First-principles data

Calculations on Ag₂IBr [P4/mmm, no. 123] with PET-OMat-S (machine-learned potential) yield a formation energy from the elements of -0.35 eV per atom.

Calculations on Hf₂N₂O [P2₁/m, no. 11] with SCAN (remark: doubtful: it includes the strain energy of another functional's geometry) yield a formation energy from the elements of -2.46 eV per atom.